rhombohedral Sr3Cr2O8 (#166) was studied in PBEsol (remark: doubtful: differences from other cells or methods may come from unequal k-meshes, smearings or other settings), where its largest spin moment on one atom equals 0.719 μB.